Calculated properties

## rutile SnO2 in P42/mnm, interstitial Ar, with the pure elements as reservoirs
rev-vdW-DF2 with HSE06 band edges results
remark: a lower state may be missing; not checked against measurements
defect formation enthalpy with the Fermi energy at midgap: 7.00 eV
equilibrium charge state for a mid-gap Fermi level: 0.00 e

## 2H-MoTe2 in P63/mmc, Zr on Mo's site, with the pure elements as reservoirs
r2SCAN+rVV10 with HSE06 band edges results
remark: not checked against measurements
defect formation enthalpy with the Fermi energy at midgap: -1.32 eV
equilibrium charge state for a mid-gap Fermi level: -1 e

## zinc-blende GaSb in F-43m, H on Sb's site, with the pure elements as reservoirs
r2SCAN+rVV10 with HSE06 band edges results
remark: an unsure finite-size correction; not checked against measurements
defect formation enthalpy with the Fermi energy at midgap: 2.79 eV
equilibrium charge state for a mid-gap Fermi level: -2 e

## ZrO2 in Pca21, orthorhombic, interstitial manganese (Mn_i), Δμ_i = 0 for all elements, relative to the elemental phases
r2SCAN with HSE06 band edges results
remark: a lower state may be missing; not checked against measurements
defect formation enthalpy with the Fermi energy at midgap: 2.13 eV
equilibrium charge state for a mid-gap Fermi level: 2 e